Calculated properties

* SnAlRu2 (space group P4/mmm): r2SCAN meta-GGA average Bader charge of Ru -1.34 e, average Bader charge of Al 1.98 e, average Bader charge of Sn 0.70 e
* RhMnSi (space group Ima2): r2SCAN meta-GGA average Bader charge of Mn 0.84 e, average Bader charge of Rh -1.01 e, average Bader charge of Si 0.17 e
* AlZr3Hf3Sb2 (space group P-62m): r2SCAN meta-GGA average Bader charge of Hf 0.73 e, average Bader charge of Zr 1.05 e, average Bader charge of Al -1.61 e, average Bader charge of Sb -1.86 e
* Pt3RhMo (space group Cm): r2SCAN meta-GGA average Bader charge of Mo 1.23 e, average Bader charge of Rh -0.05 e, average Bader charge of Pt -0.39 e